We ran r2SCAN+rVV10 on a Bi$_{\mathrm{Sn}}$ center in rhombohedral lead metastannate (PbSnO$_{3}$) (space group R$\bar{3}$, rhombohedral) (1-in-8 replacement) and found that its net spin magnetisation per cell is 1 μB and its maximum local spin moment is 0.157 μB.
We ran DFT-LDA on a two-dimensional crystal of monoclinic NbHfS$_{2}$Te$_{2}$ (space group P2/m, monoclinic) (1L) and found that its electron work function is 4.94 eV.
We ran HSE06 hybrid DFT on a cubic Ga$_{3}$Mg(111) slab (space group Pm$\bar{3}$m, cubic) (t$_{film}$ = 11.9 Å) (remark: doubtful) and found that its electron work function is 3.89 eV.
When a cubic InCo$_{4}$S$_{8}$(001) slab (space group F$\bar{4}$3m, cubic) (t$_{film}$ = 14.4 Å) is calculated with HSE06 hybrid DFT, the average DOS within approximately ±0.2 eV of the Fermi level is 0.331 states/eV per atom.
When an orthorhombic Rh$_{2}$Ta(010) slab (space group Cmcm, orthorhombic) (t$_{film}$ = 11.9 Å) is calculated with MACE-MPA-0 (machine-learned potential), the specific surface energy is 2.48 J/m^2.
When the (110) surface of Co2AgAl3 (space group P4/mmm) (8.0 Å film) is calculated with DFT-LDA, the average DOS within approximately ±0.2 eV of the Fermi level is 0.560 states/eV per atom.
When cubic InTi$_{3}$ (space group Fm$\bar{3}$m, cubic) is calculated with r2SCAN meta-GGA, the magnetization M is 0.63 Bohr magnetons per atom.
We ran r2SCAN meta-GGA on a (110) film of IrCoCuAl (about 8 Å thick) and found that its magnetization M is 0.46 Bohr magnetons per atom.
We ran r2SCAN meta-GGA on a V$_{\mathrm{Tl}}^{0}$ center in monoclinic WTl$_{2}$Cl$_{4}$Br$_{2}$ (space group C2/m, monoclinic) (calculated in a cell of 36 atoms) and found that its average DOS within approximately ±0.4 eV of the Fermi level is 0.806 states/eV per atom.
We ran r2SCAN meta-GGA on a V$_{\mathrm{U}}^{0}$ center in alpha-uranium trioxide (space group P$\bar{3}$m1, trigonal) (calculated in a cell of 36 atoms) and found that its net spin magnetisation per cell is 5.999 μB and its maximum local spin moment is 0.614 μB.
We ran MACE-MPA-0+D3(BJ) (machine-learned potential) on an orthorhombic ordered Mg$_{0.5}$Cd$_{0.5}$Te(110) slab (space group Pmc2$_{1}$, orthorhombic) (t$_{film}$ = 7.9 Å) and found that its specific surface energy is 0.35 J/m^2.
When an orthorhombic CoZr$_{4}$(110) slab (space group Ibam, orthorhombic) (t$_{film}$ = 10.9 Å) is calculated with DFT-LDA, the average DOS within approximately ±0.2 eV of the Fermi level is 1.173 states/eV per atom.
We ran r2SCAN meta-GGA on a Hf$_{\mathrm{i}}^{0}$ center in hexagonal AlHf$_{4}$C$_{3}$ (space group P6$_{3}$/mmc, hexagonal) (48-atom supercell, referenced to the pure elements) and found that its defect formation enthalpy ΔH$_{f}$ is 1.19 eV.
When a Se$_{\mathrm{P}}$ center (site 1 of 2) in monoclinic La$_{5}$P$_{4}$S (space group C2/m, monoclinic) (1-in-12 replacement) is calculated with r2SCAN meta-GGA, the average DOS within approximately ±0.4 eV of the Fermi level is 0.274 states/eV per atom.
We ran r2SCAN meta-GGA on monoclinic InAlGaScN$_{4}$ (space group Pm, monoclinic) and found that its unit cell dimension a is 5.422 angstrom, its cell length b is 3.325 angstrom and its lattice parameter c is 5.722 angstrom.
When a trigonal Sn$_{2}$Ca$_{6}$O(10$\bar{1}$0) slab (space group P$\bar{3}$m1, trigonal) (t$_{film}$ = 11.9 Å) is calculated with r2SCAN+D3(BJ)-ATM, the conduction band minimum below the vacuum level is 3.31 eV.
When a Hf$_{\mathrm{Rh}}$ center in tetragonal Pd$_{2}$Rh (space group I4/mmm, tetragonal) (1-in-9 replacement) is calculated with r2SCAN meta-GGA, the ΔE$_{sub}$ is -3.61 eV.
We ran r2SCAN meta-GGA on a V$_{\mathrm{Ge}}^{0}$ center in monoclinic LuYGe$_{2}$O$_{7}$ (space group C2, monoclinic) (33-atom supercell, referenced to the pure elements) (remark: doubtful: it includes the strain energy of another functional's geometry) and found that its defect formation enthalpy ΔH$_{f}$ is 12.28 eV.
We ran DFT (PBEsol) on hexagonal GaNiHf (space group P$\bar{6}$2m, hexagonal) and found that its calculated bandgap energy is 0.00 eV.
When an orthorhombic Sn$_{2}$CuBa(001) slab (space group Cmcm, orthorhombic) (t$_{film}$ = 9.2 Å) is calculated with vdW-DF-C09, the average DOS within approximately ±0.2 eV of the Fermi level is 0.556 states/eV per atom.
We ran HSE06+D3(BJ) on a Vac$_{\mathrm{Se}}^{0}$ center (site 3 of 4) in monoclinic VMoS$_{2}$Se$_{2}$ (space group Pm, monoclinic) (calculated in a cell of 24 atoms) and found that its average DOS within approximately ±0.4 eV of the Fermi level is 0.063 states/eV per atom, its degree of spin polarisation around E$_{F}$ is -48.28 %, its net spin magnetisation per cell is 2 μB and its maximum local spin moment is 0.714 μB.
When Ni5Cu4 (space group I4/mmm) is calculated with MACE-MPA-0 (machine-learned potential), the average volume per atom is 11.4 A^3/atom.
We ran r2SCAN meta-GGA on a Te$_{\mathrm{Se}}$ center (site 2 of 3) in orthorhombic Zn$_{6}$SSe$_{5}$ (space group Pmm2, orthorhombic) (1-in-10 replacement) and found that its ΔE$_{sub}$ is 0.75 eV.
When Rh substituting for Si in chalcopyrite MgSiP2 (space group I-42d) (1 in 10) is calculated with DFT (PBEsol) (remark: doubtful: the moment doesn't fit the electron count, so bands are partly filled on this k-mesh), the net spin magnetisation per cell is 0.687 μB and the maximum local spin moment is 0.185 μB.